HSE06+D3(BJ) gives O_i near the a-HfO2/1L-WS2 interface (0.1 Å into the monolayer WS2 from interface 1, bonded to 1 S at charge 0, bonded to 1 H + 1 Hf at charge -2) (remark: one site in one model; a metastable level; the defect moves or rebonds away from this site; this method missed its lab check; includes rebonding) a vertical transition level ε_v(-1 → -2) above the monolayer WS2 valence band maximum of 2.14 eV, a Franck-Condon shift in the final state of the -1 → -2 charge transition of 1.84 eV and a mass-weighted displacement ΔQ between charge states -1 and -2 of 8.3 amu^½ Å.